{"compound": "otherwise H-covered Si(111)", "system": "band of the umbrella of GeH3 bonded to Si (one mode per cell) at the reacting site after the step GeH4(g) → GeH3* + H* (at two neighbouring top atoms (bare Si and bare Si)), 1.2 nm² cell", "method": "rev-vdW-DF2", "remark": "the product may have lower forms", "ω_harm [1/cm]": 748}
{"compound": "alpha-quartz silicon(IV) oxide", "space_group": "P3_221", "system": "O_{i}–O_{i}, charge -2, C1 symmetry, local vibrational mode: the only one found about its light atoms, shared by the defect's O and O, in a phonon gap", "method": "RPBE at r2SCAN's lattice", "remark": "its lab check passed, but had no case like this; further local modes may be missing", "harmonic vibrational wavenumber [1/cm]": 884}
{"compound": "β-trisilicon tetranitride", "system": "Mg_{Si}–Si_{N}, charge +1, Cs symmetry, local vibrational mode: the only one, mostly of atoms other than the defect's Si, in a phonon gap", "method": "PBEsol at r2SCAN's lattice", "remark": "its lab check passed, but had no case like this", "harmonic vibrational wavenumber [1/cm]": 784}